Computed values

[MS-PBEl] NiAs-type CoS(10-10) surface, film 14.3 angstroms in thickness: work function = 5.1 eV; vs experiment: CoS (P63/mmc): work function = 4.21 eV (powder, UPS)
[r2SCAN] Hf2InC(11-20) surface [No. 160], film 6.6 angstroms in thickness: mean distance to the nearest neighbour = 2.367 Å, distance between the film's outermost nuclei = 4.874 Å, shortest distance between two atoms = 2.107 Å
[PBEsol] LaSeO [No. 64]: formation energy = -2.7 eV/atom
[r2SCAN] Hf2Ni2AlSb(100) surface [No. 122], film 10.5 angstroms in thickness: ionization energy = 4.1 eV
[r2SCAN] ZrTa4Nb3N8 [No. 156], carbon on the nitrogen site (C_N) (site 7 of 8), C doping level: 12.5%: density of states within about 0.4 eV of the Fermi level = 0.280 states/eV per atom
[r2SCAN] Ca3IrSn3(110) surface [No. 12], film 8.4 angstroms in thickness: density of states within about 0.2 eV of the Fermi level = 0.375 states/eV per atom
[HSE06] Y8GeAs4S3 [R-3m], Sb substituting for As (site 2 of 2), 1 in 8: substitution energy = 1.3 eV
[HSE06] Tl2MnCl2Br4 [I4/mmm], (101) surface, 11.4 Å film: mean distance to the nearest neighbour = 2.586 Å, distance between the film's outermost nuclei = 8.893 Å, shortest distance between two atoms = 2.255 Å
[r2SCAN] ScInN2 [P3m1], (11-20) surface, 3.6 Å film: electron affinity = 3.0 eV
[PBEsol] LaScPt2Ge2(11-20) surface [No. 164], film 8.7 angstroms in thickness: work function = 4.1 eV
[PBEsol] Ca3ZnO [No. 166], nitrogen on the oxygen site (N_O), 1-in-7 replacement: substitution energy = 3.4 eV
[LDA] HfWTi2O8 [No. 21]: density of states within about 0.4 eV of the Fermi level = 0.619 states/eV per atom, spin polarisation near the Fermi level = 31.37 %, largest spin moment on one atom = 0.451 μB
[HSE06+D3(BJ)] ZrSSe [No. 31], neutral selenium-site vacancy (V_Se) (site 2 of 2), simulation box of 24 atoms: calculated widest gap near the Fermi level = 0.511 eV, calculated gap between filled and empty levels = 0.000 eV, net spin moment of the cell = 1.999 μB, largest spin moment on one atom = 0.360 μB; vs experiment: ZrSSe (P-3m1): band gap = 1.46 eV (single crystal, n-type, approximate)
[r2SCAN] Co2AgAl2 [No. 160]: lattice constant a = 2.741 Å, lattice constant c = 31.11 Å
[vdW-DF] Y3Ru2Ge4(010) surface [No. 12], film 8.6 angstroms in thickness (remark: doubtful: it includes the strain energy of another functional's geometry): surface energy = 1.4 J/m2
[HSE06] Mg2Zn3S2O3 [No. 1]: elastic Debye temperature = 411.8 K
[HSE06] ordered HfSe1.2Te0.8, antimony on the tellurium site (Sb_Te) (site 3 of 4) in a sheet, 1-in-8 replacement (remark: doubtful): work function = 5.5 eV
[PBEsol] BaPtIn5 [P4/mmm], neutral Pt vacancy, 28-atom cell: density of states within about 0.4 eV of the Fermi level = 0.403 states/eV per atom
[SevenNet-0 (machine-learned potential)] Zn2CuAg [No. 74] (remark: doubtful: the cell and its end members may not have kept one structure): energy of mixing from ZnAg and ZnCu in the Fd-3m structure = 16.89 meV/atom
[r2SCAN] SrMg4Ga2 [Cmmm], (100) surface, 6.8 Å film: surface energy = 0.9 J/m2
[HSEsol] Sr2Au2Al(100) surface [No. 43], film 8.1 angstroms in thickness: density of states within about 0.2 eV of the Fermi level = 0.412 states/eV per atom
[LDA] β-As2Te3 [No. 166], palladium on the tellurium site (Pd_Te) (3-fold site), 1-in-21 replacement: calculated gap between filled and empty levels = 0.000 eV
[rVV10] SrRhZn, (100) film, about 9 Å thick (on the ordered crystal's own axes), with Ru for the outermost Rh: work function = 2.5 eV
[PBEsol] CaSc4Ga5 [No. 123]: density of states within about 0.4 eV of the Fermi level = 0.556 states/eV per atom